| crystal | system | method | remark | result |
|---|---|---|---|---|
| m-HfO2 | Nb_Hf–S_O center, charge +1, on the O site with 3 Hf at 2.04 to 2.14 Å, atom: Hf with 6 O at 2.03 to 2.25 Å and 1 S at 2.57 Å, 2.6 Å from the defect | HSE06 ΔSCF on r2SCAN geometries | such values missed their lab check, which had only other elements; the frozen core may make Hf's shifts 10 to 20% too large | Hf 4f core-electron binding energy shift (ΔCEBE) relative to the pristine lattice 0.15 eV |
| HfO2 on SiO2 (both amorphous) | Hf atom (bonded to 6 O at 1.94 to 2.23 Å; 4.2 Å from the defect's centre; 1.1 Å into the amorphous HfO2 from the interface) at interstitial O (charge -2; 1.4 Å into the amorphous SiO2 from the interface) in a stack | r2SCAN ΔSCF on HSE06 geometries | atoms' shifts narrowly missed their lab check; one small model of the interface; includes a wider rearrangement of the stack; a lower structure may be missing; the frozen core made Hf's shifts 21% too large in test molecules | E_B − ⟨E_B⟩ for Hf 4f (average taken inside the amorphous HfO2 without the defect) -0.57 eV |
| orthorhombic Hf0.5Zr0.5O2(100) slab supported on non-crystalline SiO2 | Hf atom (bonded to 6 O at 1.96 to 2.82 Å and 1 H at 1.98 Å; bonded to the added H; 1.3 Å into the orthorhombic Hf0.5Zr0.5O2 from the interface) at an O vacancy with added H (charge +1; 0.4 Å into the orthorhombic Hf0.5Zr0.5O2 from the interface) in a stack | HSE06 ΔSCF | atoms' shifts narrowly missed their lab check; one small model of the interface; the alloy is an ordered stand-in; includes a wider rearrangement of the stack; the frozen core made Hf's shifts 21% too large in test molecules | Hf 4f chemical shift relative to the same atom in the absence of the defect 0.08 eV |
| HfO2/SiO2 on a (001)-oriented silicon substrate | Hf atom (bonded to 5 O at 1.98 to 2.29 Å; 2.1 Å from the defect's centre; 1.2 Å into the amorphous HfO2 from the SiO2/HfO2 interface nearest the channel's upper face) at an O vacancy (charge 0; 2.7 Å into the amorphous HfO2 from the SiO2/HfO2 interface nearest the channel's upper face) in a stack | PBEsol ΔSCF on HSE06 geometries | atoms' shifts narrowly missed their lab check; one small model of the interface; without the defect, a final state kept from drawing electrons into an empty level; a final state kept from drawing electrons into an empty level; the frozen core made Hf's shifts 21% too large in test molecules | Hf 4f chemical shift relative to the same atom in the absence of the defect -0.54 eV; Hf 4f initial-state shift referenced to the same atom without the defect -0.04 eV; final-state term of ΔE_B(Hf 4f) relative to the same atom in the defect-free model -0.50 eV |